DFT results

Calculations on a neutral Cr-on-Al antisite in ZrCr2Al4 [I4/mmm] (28-atom cell) with r²SCAN yield an average outward breathing displacement of the defect's nearest neighbours of -0.061 Å and a largest host-atom relaxation distance of 0.121 Å.

With r²SCAN, we obtain for a neutral copper vacancy defect (7-fold site) in trigonal Y₂Cu₂GeSn [P3m1] (24-site supercell) an average outward breathing displacement of the defect's nearest neighbours of -0.049 Å and a largest host-atom relaxation distance of 0.128 Å.